Sc₃CAs in Cmcm by HSE06 -> ΔHf -1.03 eV per atom
TiNbCu₈ in P4/m by r²SCAN -> ΔHf 0.02 eV per atom
SnGe₃Si₆ in Imm2 by SCAN (remark: doubtful: it includes the strain energy of another functional's geometry) -> ΔHf 0.07 eV per atom
HfSn₂S₆ in C2/m by vdW-DF (remark: doubtful: it includes the strain energy of another functional's geometry) -> ΔHf -0.87 eV per atom
Mg₂Ni₂Al in Immm by LDA (remark: doubtful: it includes the strain energy of another functional's geometry) -> ΔHf -0.29 eV per atom
Ba₂CaTaO₆ in C2/m by MS1 -> ΔHf -2.91 eV per atom
SiGe₃N₄O₂ in P1 by HSE06 (remark: doubtful: two programs disagree under PBEsol) -> ΔHf -0.94 eV per atom
tantalum diboride in R3̄m by HSE06 (remark: doubtful: it includes the strain energy of another functional's geometry) -> ΔHf -0.74 eV per atom; vs measured: TaB2 (hexagonal, P6/mmm): formation enthalpy -209.2 kJ/mol (298 K)